Calculated properties

| compound | case | functional | remark | net Ir growth per cycle at 100 °C [atoms/nm²] | net Ir growth per cycle at 200 °C [atoms/nm²] | net Ir growth per cycle at 300 °C [atoms/nm²] | net Ir growth per cycle at 400 °C [atoms/nm²] |
|---|---|---|---|---|---|---|---|
| thermal ALD of Ir on Ir(211) from Ir(cod)Cp, then CH3OH | doses: 10 Pa for 2 s then 100 Pa for 10 s, with 5 s purges, cod: 1,5-cyclooctadiene | a mean-field microkinetic model on optB88-vdW//rev-vdW-DF2 (worse than guessing on published processes) | this model missed its lab check; every site acts as a step edge in the model; the model has no sink for the precursor's carbon, so any that stays limits growth; no growth of Ir, with solid C favoured; that may be false, as this functional puts deposition too far uphill | 0.00 | 0.00 | 0.00 | 0.00 |